Simulation summary

According to HSE06 on r2SCAN geometries, interstitial H (charge 0; as H on metal; nearest metals In at 2.0 Å, In at 2.1 Å, Zn at 3.1 Å, In at 3.2 Å and In at 3.5 Å) in amorphous In-Zn oxide (In:Zn = 5:1) (remark: not checked against measurements; a learned potential made the glass; the structure isn't a minimum in HSE06; this form is never the stable one in HSE06) has a standard deviation σ of the entire In, Ga and H hyperfine pattern in ESR of 51.4 mT, a residual In, Ga and H hyperfine-induced ESR width without the dominant nucleus (SD of the full spectrum about its centre) of 36.0 mT and a spin PR (fraction of the ~170-atom supercell) of 0.031. According to LAK on r2SCAN geometries, an O vacancy (charge +1; the missing O was bonded to 2 Ga and 2 Zn; nearest metals Ga at 1.8 Å, Zn at 2.0 Å, Zn at 2.3 Å, Ga at 2.4 Å and Ga at 3.6 Å) in non-crystalline InGaZnO4 formed by cooling at 3 kelvin per picosecond (remark: not checked against measurements; a learned potential made the glass; this form is never the stable one in HSE06) has a standard deviation σ of the entire In, Ga and H hyperfine pattern in ESR of 54.4 mT, a residual In, Ga and H hyperfine-induced ESR width without the dominant nucleus (SD of the full spectrum about its centre) of 5.3 mT and a spin PR (fraction of the ~170-atom supercell) of 0.051. According to HSE06 on r2SCAN geometries, an O vacancy (charge +1; the missing O was bonded to 1 In and 2 Ga; nearest metals In at 2.1 Å, Ga at 2.2 Å, Ga at 2.4 Å, Ga at 3.2 Å and In at 3.8 Å) in amorphous In-Ga-Zn oxide (In:Ga:Zn = 3:2:1) (remark: not checked against measurements; a learned potential made the glass; this form is never the stable one in HSE06) has a standard deviation σ of the entire In, Ga and H hyperfine pattern in ESR of 130.5 mT, a residual In, Ga and H hyperfine-induced ESR width without the dominant nucleus (SD of the full spectrum about its centre) of 13.2 mT and a spin PR (fraction of the ~170-atom supercell) of 0.020. According to LAK on r2SCAN geometries, an O vacancy (charge +1) in amorphous In-Ga-Zn-O (In:Ga:Zn = 1:1:2) (remark: not checked against measurements; a learned potential made the glass; such forms are almost never the stable ones; some sites may ionize in a larger cell; some sites aren't minima in HSE06) has an rms width of the whole ESR spectrum from In, Ga and H hyperfine splittings (mean of 36 sites) of 170.0 mT, an rms width of the whole ESR spectrum from In, Ga and H hyperfine splittings (smallest of 36 sites) of 10.5 mT, a square root of the second central moment of the full In, Ga and H EPR hyperfine pattern, maximum over 36 sites of 555.1 mT and a 1σ spread among 36 sites in the standard deviation of the whole electron spin resonance pattern due to indium, gallium and hydrogen hyperfine splittings of 157.1 mT. At the LAK on r2SCAN geometries level, an O vacancy (charge +1; the missing O was bonded to 2 Ga and 1 Zn; nearest metals Zn at 1.8 Å, Ga at 1.8 Å, Ga at 2.9 Å, Ga at 3.2 Å and Ga at 3.2 Å) in amorphous In-Ga-Zn oxide (In:Ga:Zn = 1:2:1) (remark: not checked against measurements; a learned potential made the glass; this form is never the stable one in HSE06) shows a standard deviation σ of the entire In, Ga and H hyperfine pattern in ESR of 90.4 mT, a residual In, Ga and H hyperfine-induced ESR width without the dominant nucleus (SD of the full spectrum about its centre) of 6.7 mT and a spin PR (fraction of the ~170-atom supercell) of 0.034. According to r2SCAN meta-GGA, an O vacancy (charge +1; the missing O was bonded to 1 In and 2 Zn; nearest metals Zn at 1.9 Å, Zn at 1.9 Å, In at 2.1 Å, Zn at 3.3 Å and Zn at 3.4 Å) in amorphous oxide of In and Zn in the atomic ratio 1:2 (remark: not checked against measurements; a learned potential made the glass; this form is never the stable one in HSE06) has a standard deviation σ of the entire In, Ga and H hyperfine pattern in ESR of 66.2 mT, a residual In, Ga and H hyperfine-induced ESR width without the dominant nucleus (SD of the full spectrum about its centre) of 3.0 mT and a spin PR (fraction of the ~160-atom supercell) of 0.094. At the LAK on r2SCAN geometries level, an O vacancy (charge +1; the missing O was bonded to 2 Ga and 1 Zn; nearest metals Ga at 1.4 Å, Ga at 1.7 Å, Zn at 2.6 Å, Zn at 3.1 Å and Zn at 3.2 Å) in amorphous oxide of Ga and Zn in the atomic ratio 1:5 (remark: not checked against measurements; a learned potential made the glass; the structure isn't a minimum in HSE06; this form is never the stable one in HSE06) shows a standard deviation σ of the entire In, Ga and H hyperfine pattern in ESR of 40.7 mT, a residual In, Ga and H hyperfine-induced ESR width without the dominant nucleus (SD of the full spectrum about its centre) of 25.5 mT and a spin PR (fraction of the ~150-atom supercell) of 0.060. At the LAK on r2SCAN geometries level, interstitial H (charge 0; as H on metal; nearest metals Zn at 1.8 Å, Zn at 1.9 Å, Zn at 2.4 Å, In at 2.6 Å and In at 2.9 Å) in amorphous oxide of In and Zn in the atomic ratio 2:1 (remark: not checked against measurements; a learned potential made the glass; the structure isn't a minimum in HSE06; this form is never the stable one in HSE06) shows a standard deviation σ of the entire In, Ga and H hyperfine pattern in ESR of 17.3 mT, a residual In, Ga and H hyperfine-induced ESR width without the dominant nucleus (SD of the full spectrum about its centre) of 9.4 mT and a spin PR (fraction of the ~170-atom supercell) of 0.041. At the HSE06 on r2SCAN geometries level, an O vacancy holding one H (charge 0; as H on metal; the missing O was bonded to 2 Ga and 1 Zn; nearest metals Ga at 1.6 Å, Ga at 2.0 Å, Zn at 2.2 Å, Ga at 3.3 Å and Ga at 3.5 Å) in amorphous oxide of Ga and Zn in the atomic ratio 1:1 (remark: not checked against measurements; a learned potential made the glass; it may ionize in a larger cell; this form is never the stable one in HSE06) shows a standard deviation σ of the entire In, Ga and H hyperfine pattern in ESR of 152.7 mT, a residual In, Ga and H hyperfine-induced ESR width without the dominant nucleus (SD of the full spectrum about its centre) of 5.9 mT and a spin PR (fraction of the ~160-atom supercell) of 0.024. At the HSE06 on r2SCAN geometries level, an O vacancy holding one H (charge 0; as H on metal; the missing O was bonded to 1 In and 3 Ga; nearest metals Ga at 2.1 Å, In at 2.1 Å, Ga at 2.3 Å, Ga at 2.4 Å and Ga at 3.3 Å) in amorphous oxide of In and Ga in the atomic ratio 1:2 (remark: not checked against measurements; a learned potential made the glass; this form is never the stable one in HSE06) shows a standard deviation σ of the entire In, Ga and H hyperfine pattern in ESR of 724.3 mT, a residual In, Ga and H hyperfine-induced ESR width without the dominant nucleus (SD of the full spectrum about its centre) of 29.7 mT and a spin PR (fraction of the ~180-atom supercell) of 0.024. At the HSE06 on r2SCAN geometries level, an O vacancy (charge +1; the missing O was bonded to 3 Ga; nearest metals Ga at 1.8 Å, Ga at 1.9 Å, Ga at 2.2 Å, Ga at 3.4 Å and Ga at 3.5 Å) in Ga2O3 in the amorphous state (remark: not checked against measurements; a learned potential made the glass; this form is never the stable one in HSE06) shows a standard deviation σ of the entire In, Ga and H hyperfine pattern in ESR of 101.2 mT, a residual In, Ga and H hyperfine-induced ESR width without the dominant nucleus (SD of the full spectrum about its centre) of 7.5 mT and a spin PR (fraction of the ~180-atom supercell) of 0.025. According to LAK on r2SCAN geometries, an O vacancy holding one H (charge 0; as H on metal; the missing O was bonded to 3 In and 1 Zn; nearest metals Zn at 1.9 Å, In at 2.5 Å, Zn at 2.6 Å, In at 2.6 Å and In at 2.8 Å) in amorphous In-Ga-Zn oxide (In:Ga:Zn = 5:1:6) (remark: not checked against measurements; a learned potential made the glass; the structure isn't a minimum in HSE06; it may ionize in a larger cell; this form is never the stable one in HSE06) has a standard deviation σ of the entire In, Ga and H hyperfine pattern in ESR of 322.5 mT, a residual In, Ga and H hyperfine-induced ESR width without the dominant nucleus (SD of the full spectrum about its centre) of 34.1 mT and a spin PR (fraction of the ~160-atom supercell) of 0.079. At the LAK on r2SCAN geometries level, interstitial H (charge 0; with a neutral H atom or a hole on O) in amorphous oxide of In and Zn in the atomic ratio 1:5 (remark: not checked against measurements; a learned potential made the glass; such forms are almost never the stable ones; some sites aren't minima in HSE06; some sites ionize in HSE06) shows an rms width of the whole ESR spectrum from In, Ga and H hyperfine splittings (mean of 10 sites) of 12.9 mT, an rms width of the whole ESR spectrum from In, Ga and H hyperfine splittings (smallest of 10 sites) of 7.9 mT, a square root of the second central moment of the full In, Ga and H EPR hyperfine pattern, maximum over 10 sites of 23.5 mT and a 1σ spread among 10 sites in the standard deviation of the whole electron spin resonance pattern due to indium, gallium and hydrogen hyperfine splittings of 4.9 mT. At the r2SCAN meta-GGA level, an O vacancy (charge +1; the missing O was bonded to 1 In and 2 Ga; nearest metals In at 1.4 Å, Ga at 1.8 Å, Ga at 3.2 Å, Ga at 3.3 Å and Ga at 3.4 Å) in amorphous In-Ga-Zn-O (In:Ga:Zn = 1:4:1) (remark: not checked against measurements; a learned potential made the glass; this form is never the stable one in HSE06) shows a standard deviation σ of the entire In, Ga and H hyperfine pattern in ESR of 201.3 mT, a residual In, Ga and H hyperfine-induced ESR width without the dominant nucleus (SD of the full spectrum about its centre) of 44.1 mT and a spin PR (fraction of the ~170-atom supercell) of 0.047. According to LAK on r2SCAN geometries, an O vacancy (charge +1; the missing O was bonded to 4 Ga; nearest metals Ga at 1.9 Å, Ga at 2.2 Å, Ga at 2.3 Å, Ga at 2.4 Å and Ga at 3.5 Å) in amorphous oxide of In and Ga in the atomic ratio 1:5 (remark: not checked against measurements; a learned potential made the glass; it may ionize in a larger cell; this form is never the stable one in HSE06) has a standard deviation σ of the entire In, Ga and H hyperfine pattern in ESR of 81.6 mT, a residual In, Ga and H hyperfine-induced ESR width without the dominant nucleus (SD of the full spectrum about its centre) of 20.0 mT and a spin PR (fraction of the ~180-atom supercell) of 0.039. At the HSE06 on r2SCAN geometries level, an O vacancy (charge +1; the missing O was bonded to 3 Ga; nearest metals Ga at 1.7 Å, Ga at 1.7 Å, Ga at 1.9 Å, Ga at 3.2 Å and Zn at 3.3 Å) in amorphous oxide of Ga and Zn in the atomic ratio 5:1 (remark: not checked against measurements; a learned potential made the glass; this form is never the stable one in HSE06) shows a standard deviation σ of the entire In, Ga and H hyperfine pattern in ESR of 73.8 mT, a residual In, Ga and H hyperfine-induced ESR width without the dominant nucleus (SD of the full spectrum about its centre) of 24.9 mT and a spin PR (fraction of the ~170-atom supercell) of 0.040. At the HSE06 on r2SCAN geometries level, an O vacancy holding one H (charge 0; as H on metal; the missing O was bonded to 1 Ga and 3 Zn; nearest metals Ga at 1.8 Å, Zn at 2.1 Å, Zn at 2.2 Å, Zn at 3.0 Å and Ga at 3.3 Å) in amorphous oxide of Ga and Zn in the atomic ratio 1:2 (remark: not checked against measurements; a learned potential made the glass; this form is never the stable one in HSE06) shows a standard deviation σ of the entire In, Ga and H hyperfine pattern in ESR of 4.1 mT, a residual In, Ga and H hyperfine-induced ESR width without the dominant nucleus (SD of the full spectrum about its centre) of 2.3 mT and a spin PR (fraction of the ~160-atom supercell) of 0.034. At the HSE06 on r2SCAN geometries level, an O vacancy (charge +1; the missing O was bonded to 3 Zn; nearest metals Zn at 1.9 Å, Zn at 1.9 Å, Zn at 2.5 Å, Zn at 3.0 Å and Zn at 3.0 Å) in amorphous In-Ga-Zn-O (In:Ga:Zn = 1:1:4) (remark: not checked against measurements; a learned potential made the glass; it may ionize in a larger cell; this form is never the stable one in HSE06) shows a standard deviation σ of the entire In, Ga and H hyperfine pattern in ESR of 26.4 mT, a residual In, Ga and H hyperfine-induced ESR width without the dominant nucleus (SD of the full spectrum about its centre) of 14.7 mT and a spin PR (fraction of the ~160-atom supercell) of 0.066. According to HSE06 on r2SCAN geometries, an O vacancy (charge +1; the missing O was bonded to 4 In; nearest metals In at 2.2 Å, In at 2.2 Å, In at 2.3 Å, In at 2.3 Å and Ga at 3.8 Å) in amorphous In-Ga-Zn-O (In:Ga:Zn = 3:1:1) (remark: not checked against measurements; a learned potential made the glass; it may ionize in a larger cell; this form is never the stable one in HSE06) has a standard deviation σ of the entire In, Ga and H hyperfine pattern in ESR of 422.4 mT, a residual In, Ga and H hyperfine-induced ESR width without the dominant nucleus (SD of the full spectrum about its centre) of 18.8 mT and a spin PR (fraction of the ~170-atom supercell) of 0.032. According to r2SCAN meta-GGA, an O vacancy (charge +1; the missing O was bonded to 1 In, 1 Ga and 1 Zn; nearest metals Ga at 1.6 Å, Zn at 1.7 Å, In at 2.3 Å, Zn at 3.4 Å and In at 3.5 Å) in amorphous In-Ga-Zn-O (In:Ga:Zn = 5:1:3) (remark: not checked against measurements; a learned potential made the glass; it may ionize in a larger cell; this form is never the stable one in HSE06) has a standard deviation σ of the entire In, Ga and H hyperfine pattern in ESR of 48.2 mT, a residual In, Ga and H hyperfine-induced ESR width without the dominant nucleus (SD of the full spectrum about its centre) of 13.4 mT and a spin PR (fraction of the ~170-atom supercell) of 0.052. At the r2SCAN meta-GGA level, interstitial H (charge 0; as H on metal; nearest metals Zn at 1.7 Å, Zn at 2.0 Å, Zn at 2.2 Å, Zn at 2.7 Å and Zn at 2.8 Å) in amorphous oxide of In and Zn in the atomic ratio 1:3 (remark: not checked against measurements; a learned potential made the glass; the structure isn't a minimum in HSE06; this form is never the stable one in HSE06) shows a standard deviation σ of the entire In, Ga and H hyperfine pattern in ESR of 15.1 mT, a residual In, Ga and H hyperfine-induced ESR width without the dominant nucleus (SD of the full spectrum about its centre) of 4.5 mT and a spin PR (fraction of the ~150-atom supercell) of 0.048.